Crystal, Space group, Theory, Density of states at the Fermi level [per eV per atom]
RbAg2MoBr8, P-1, r2SCAN+U+rVV10, 0.44
YNbB₄, No. 191, r2SCAN, 0.16
YTiS₃, No. 62, r2SCAN, 0.15
HfTi2Ga4, I4/mmm, r2SCAN, 0.61
MgZr₅, No. 8, r2SCAN, 0.97
LaCuAu₁₁, No. 12, r2SCAN, 0.29
Cr₂Rh₃Ir₄, No. 12, r2SCAN, 0.91
Sc3TiNi4, P4/mmm, r2SCAN, 0.64